{"formula": "RhIrO4", "sg": "Cmmm", "case": "at 12 GPa", "xc": "r2SCAN", "density of states within about 0.2 eV of the Fermi level [states/eV per atom]": 0.474}
{"formula": "GeNb3C3Sn", "sg": "Pmm2", "case": "on the lattice of GePb3C3Sn", "xc": "LDA", "density of states within about 0.2 eV of the Fermi level [states/eV per atom]": 0.528}
{"formula": "CuSb4", "sg": "Ccce", "xc": "PBE", "remark": "doubtful", "density of states within about 0.2 eV of the Fermi level [states/eV per atom]": 0.434}
{"formula": "TaSiC2", "sg": "P-4m2", "xc": "LAK", "density of states within about 0.2 eV of the Fermi level [states/eV per atom]": 0.513, "mean Fermi velocity [10⁵ m/s]": 4.121}
{"formula": "Ru2Ni2CuAl5", "sg": "P2/m", "case": "+1.2% uniaxial strain along [001]", "xc": "revTPSS", "density of states within about 0.2 eV of the Fermi level [states/eV per atom]": 0.333}
{"formula": "Mg4Sb2Se", "sg": "P4/mmm", "xc": "PBEsol", "density of states within about 0.2 eV of the Fermi level [states/eV per atom]": 0.386}
{"formula": "Ni6BSi2", "sg": "P-62m", "case": "-0.8% biaxial strain in the (10-10) plane", "xc": "PBEsol", "density of states within about 0.2 eV of the Fermi level [states/eV per atom]": 0.442, "energy relative to the unstrained cell [meV/atom]": 1.374, "mean in-plane stress, positive in tension [GPa]": -2.513}
{"formula": "Cr2OSe", "sg": "R-3m", "case": "on the lattice of Mn2OSe", "xc": "PBE+U", "density of states within about 0.2 eV of the Fermi level [states/eV per atom]": 0.360, "mean Fermi velocity [10⁵ m/s]": 3.070, "spin polarisation near the Fermi level [%]": 99.92, "largest spin moment on one atom [μB]": 3.856}
{"formula": "Hf2TiIrSi4", "sg": "Pm", "xc": "PBEsol", "density of states within about 0.2 eV of the Fermi level [states/eV per atom]": 0.455}
{"formula": "SnMoSe4", "sg": "P-6m2", "xc": "PBE+D3(BJ)", "density of states within about 0.2 eV of the Fermi level [states/eV per atom]": 0.298, "Drude plasma energy (mean over directions) [eV]": 1.815, "Drude plasma energy (in the basal plane) [eV]": 2.123, "Drude plasma energy (along c) [eV]": 0.929, "resistivity times mean free path, ρλ (mean over directions) [10⁻¹⁶ Ω m²]": 45.97, "resistivity times mean free path, ρλ (in the basal plane) [10⁻¹⁶ Ω m²]": 33.48}
{"formula": "ordered NiSi0.5Ge0.5", "sg": "Pmc2_1", "xc": "PBE", "density of states within about 0.2 eV of the Fermi level [states/eV per atom]": 0.279}
{"formula": "BC8 Ge", "xc": "PBE+D3(BJ)", "density of states within about 0.2 eV of the Fermi level [states/eV per atom]": 0.173}